First-principles data

Q: What does revPBE give for CrAl2N3 (#59) (remark: not the ground state)?
A: The net magnetization is 0.4 μB/atom.

Task: estimate the PW91 result for Sr2HfRuO6 (#12).
Answer: net magnetization 0.2 μB/atom

Task: estimate the PBE+D3(BJ) result for ordered ReS1.5Te0.5 (#156) (on the lattice of W2S3Te).
Answer: net magnetization 0.1 μB/atom

Q: What does DFT-PBE give for Cr3SiP (#62)?
A: The net magnetization is 0.3 μB/atom.

Q: What does DFT-PBEsol give for CoCu (P-6m2)?
A: The net magnetization is 0.8 μB/atom.

Task: estimate the WC result for Ti2NbVO8 (#71).
Answer: net magnetization 0.2 μB/atom

Task: estimate the DFT-HSE06 result for BaSrNiWO6 (#216) (+1.6% uniaxial strain along [001]).
Answer: net magnetization 0.2 μB/atom

Task: estimate the PBE+U result for Eu2IrZn3 (#194).
Answer: net magnetization 2.4 μB/atom